Simulation summary

Compound, System, Method, Remark, Result
H-covered Si(001)-2×1, "band of the Si-H stretch of SiH2 bonded to two Si (4 modes per cell) at the reacting site before the step H* + H* → H2(g) (with one atom from each of two neighbouring top atoms that aren't dimerised (SiH-H and SiH-H); each site atom also has an outer H), 2.4 nm² cell", r2SCAN+rVV10, -, bond length averaged over the stretching bonds 1.490 Å; longitudinal interatomic force constant (Cartesian IFC) of the bond 16.1 eV/Å²
V–O bond cleavage in VO(OH)2-OVO(OH)2 (a cluster model of V2O5) by HF2⁻ in aqueous solution, "3 additional explicit waters, etchant concentration 1 mol/L, via initial coordination of the entering group to the metal", LC-ωPBE-D3(BJ)/SMD//B3LYP-D4, "this method missed its lab check; includes the metal's uptake of water; the metal may hold too few waters; forms with a further bridge, which can be much lower, were left out", "reactant-complex free energy at 25 °C, referenced to the free reactants 16.6 kJ mol⁻¹; Gibbs free energy difference ΔG at 25 °C of transition state 1 (V-F formation accompanied by H transfer) with respect to the sum of the isolated reactants 47.8 kJ mol⁻¹; relative Gibbs energy of intermediate 1 (bond intact, new group other than H2O on the metal center, 25 °C, separated reactants = 0) -1.4 kJ mol⁻¹; Gibbs free energy of TS2 (V–F bond formation with H transfer) relative to the separated reactants at 25 °C 19.1 kJ mol⁻¹; Gibbs free energy of the second intermediate (bond intact, new non-water ligand on the metal) relative to the separated reactants at 25 °C 15.8 kJ mol⁻¹; G_rel of the 3rd TS (V-O bond-breaking step, T = 25 °C, zero at isolated reactants) 21.0 kJ mol⁻¹"
interstitial H near the orthorhombic Hf0.5Zr0.5O2(100)/amorphous SiO2 interface, "0.9 Å from interface 1 in a-SiO2, bonded to 1 O for q = +1 and to 1 Si for q = -1", hybrid DFT (HSE06), one site in one model, "net spin moment of the cell at charge -1 0.00 μB; minimum bond length at the H atom (H–Si bond), charge state -1 1.479 Å; net atomic charge on the H atom from IAO population analysis, charge state -1 -0.17 e"
vitreous Ga2O3, "reaction Ga-O + H2O → Ga-OH + H-O of one molecule with one Ga-O bond, typical-bond average, N = 3", r2SCAN+rVV10, "barely checked against measurements; a learned potential made the glass; probably about 0.2 eV too low, to judge by coupled cluster on molecules; the search is unsure in glasses with a metal; many such bonds gave no path; at some sites the attacked bond doesn't fully break", E(TS) − E(free molecule) − E(empty glass) 1.29 eV